Simulation summary

PBEsol run on HfZrTiN3 (I4mm) finished: energy of formation = -1.93 eV per atom
PBE run on L12 LaSn3 (Pm-3m), on the lattice of LaPb3 (remark: doubtful) finished: mean Fermi velocity = 5.377 10⁵ m/s